{"formula": "LuTiTaO₆(111) surface", "sg": "P2₁/c, #14", "xc": "r2SCAN", "surface energy per unit area [J m-2]": 1.30}
{"formula": "Na3HfNbSi3O12", "sg": "Cc", "case": "(100) surface", "xc": "r2SCAN", "surface energy per unit area [J m-2]": 1.03}
{"formula": "KMgAsO₄(0001) surface", "sg": "R-3, #148", "xc": "r2SCAN", "surface energy per unit area [J m-2]": 0.20}
{"formula": "AgCuHgSiSe4", "sg": "I-4", "case": "(001) surface", "xc": "r2SCAN", "remark": "may be polar", "surface energy per unit area [J m-2]": 0.89}
{"formula": "Co2ZnSi", "sg": "P4/mmm", "case": "(110) surface", "xc": "r2SCAN", "surface energy per unit area [J m-2]": 1.96}
{"formula": "(C₂SF₇)(AsF₆)", "sg": "P2₁/c, #14", "case": "(100) surface", "xc": "r2SCAN+rVV10", "surface energy per unit area [J m-2]": 0.09}
{"formula": "double perovskite strontium yttrium tantalate(11-3) surface", "xc": "r2SCAN", "surface energy per unit area [J m-2]": 1.28}
{"formula": "Co₄Ni₃(12-31) surface", "sg": "P6₃/m, #176", "xc": "r2SCAN+rVV10", "surface energy per unit area [J m-2]": 2.81}
{"formula": "DyHfB4", "sg": "P6/mmm", "case": "(10-13) surface", "xc": "r2SCAN", "surface energy per unit area [J m-2]": 2.72}
{"formula": "CaHg₂(11-22) surface", "sg": "P6/mmm, #191", "xc": "r2SCAN", "surface energy per unit area [J m-2]": 0.65}
{"formula": "diamond-cubic Ge", "sg": "Fd-3m", "case": "(100) surface", "xc": "r2SCAN", "surface energy per unit area [J m-2]": 1.10, "experiment": "Ge (Fd-3m): surface energy = 1.06 J/m² ({111} implied)"}
{"formula": "HgTeSe₂(100) surface", "sg": "C2/m, #12", "xc": "r2SCAN+rVV10", "surface energy per unit area [J m-2]": 0.27}
{"formula": "Ti₃CN₂(103) surface", "sg": "Immm, #71", "xc": "r2SCAN", "surface energy per unit area [J m-2]": 1.62}
{"formula": "LiTbO₂(011) surface", "sg": "Pnma, #62", "xc": "r2SCAN", "surface energy per unit area [J m-2]": 1.04}
{"formula": "lead metastannate (PbSnO₃)", "sg": "R-3, #148", "case": "(01-18) surface", "xc": "r2SCAN+rVV10", "surface energy per unit area [J m-2]": 0.27}
{"formula": "HgIn₂O₄(100) surface", "sg": "Fd-3m, #227", "xc": "r2SCAN", "surface energy per unit area [J m-2]": 0.91}
{"formula": "CuGa₃As₂Te₂(001) surface", "sg": "P-4m2, #115", "xc": "r2SCAN+rVV10", "surface energy per unit area [J m-2]": 0.56}
{"formula": "Ca3Ag2Sn3", "sg": "Cmcm", "case": "(001) surface", "xc": "r2SCAN", "surface energy per unit area [J m-2]": 0.73}
{"formula": "ordered Mg₀.₂₅Zn₀.₇₅Te(103) surface", "sg": "I-42m, #121", "xc": "r2SCAN+rVV10", "surface energy per unit area [J m-2]": 0.56}
{"formula": "Ir₂ZrSi(132) surface", "sg": "Cmcm, #63", "xc": "r2SCAN", "surface energy per unit area [J m-2]": 2.22}
{"formula": "Ag₆Zn₇(10-11) surface", "sg": "R-3m, #166", "xc": "r2SCAN", "surface energy per unit area [J m-2]": 1.08}
{"formula": "Nd₂IrAg(001) surface", "sg": "P2₁/m, #11", "xc": "r2SCAN", "surface energy per unit area [J m-2]": 0.98}
{"formula": "BaAu₂SnS₄(011) surface", "sg": "C222₁, #20", "xc": "r2SCAN+rVV10", "surface energy per unit area [J m-2]": 0.38}
{"formula": "BaNb2O6", "sg": "C2221", "case": "(001) surface", "xc": "r2SCAN", "surface energy per unit area [J m-2]": 0.97}